We ran r2SCAN with semicore states on an In atom (bonded to 4 O at 2.03 to 2.11 Å) in low-density amorphous InGaZnO4 (5.24 g/cm³) (defect-free, quenched sample 1) (remark: such values missed their lab check, which had only other elements; a learned potential made the glass) and found that its ¹¹⁵In C_Q is 302 MHz.